First-principles data

When Cd4Co (I4/m) (+2.25% biaxial strain in the (001) plane) is calculated with PBEsol, the calculated VBM–CBM gap is 0.00 eV. We ran PBEsol on HfTiZnCu (P4mm) (on the lattice of HfTiAuCu) and found that its phonon-limited basal-plane resistivity at room temperature is 19.12 μΩ cm, its 300 K lattice-scattering resistivity along c is 73.04 μΩ cm, its electron-phonon mass enhancement parameter λ is 0.276 and its mean free path of electrons at room temperature is 6.916 nm.